optB88-vdW//rev-vdW-DF2 run on the reaction CH3CH2OH* → CH3CHOH* + H* on Mo(110) precovered with 1.1 PhMe per nm², 1.75 nm² cell (remark: the same calculation in rev-vdW-DF2 missed its lab check on clean surfaces' barriers; any barrier to entering the layer is left out) finished: energy of the activated complex relative to the reactant in the gas phase = -0.14 eV